Computed values

| compound | case | functional | remark | O K-edge XAS onset shift vs. the same atom in the defect-free structure [eV] | change in oxygen K-edge X-ray absorption centroid energy from that of the same atom without the defect [eV] |
|---|---|---|---|---|---|
| a-InGaZnO4 at a low density of 5.24 g/cm³ | O atom (neighbours Ga at 1.84 Å (which has 4 O), Ga at 1.96 Å (5 O), In at 2.11 Å (5 O); 2.43 Å from the defect) at an O vacancy (charge +2; the missing O was bonded to 1 In, 1 Ga and 1 Zn; nearest metals In at 2.5 Å, Zn at 2.7 Å, Ga at 2.8 Å, Zn at 3.0 Å and In at 3.1 Å) | r2SCAN with half a core hole | such values missed their lab check; a learned potential made the glass | -0.25 | -0.21 |